{"compound": "α-cristobalite SiO2(101) with 4.9 single silanols per nm²", "system": "gain peak (mostly the antisymmetric C-H stretch of CH3 bonded to N) in the infrared difference spectrum (after less before, reacting groups only, field normal to the surface, 20 cm-1 line width) of the step Ge-O-H* + Hf(NMe2)4 → Ge-O-Hf(NMe2)3* + HNMe2 (earlier: GeCl4 binds at O-H and loses Cl as HCl, then H2O replaces the grafted group's Cl with OH, releasing HCl (three times)), 1.6 nm² cell", "method": "r2SCAN+rVV10", "remark": "not checked against measurements; the product may have lower forms", "IR intensity increase ΔI per cell, as one line of the same peak height [km/mol]": 86}
{"compound": "(NH₂ + H)/Si(100)-(2×1) with one pair on every dimer and all pairs oriented alike along the row", "system": "gain peak (mostly the N-C stretch of CH2 bonded to C and N) in the infrared difference spectrum (after less before, reacting groups only, field normal to the surface, 20 cm-1 line width) of the step N-H* + Hf(NEtMe)4 → N-Hf(NEtMe)3* + HNEtMe, 1.2 nm² per periodic cell", "method": "r2SCAN+rVV10", "remark": "not checked against measurements; the product may have lower forms", "IR intensity increase ΔI per cell, as one line of the same peak height [km/mol]": 9.6}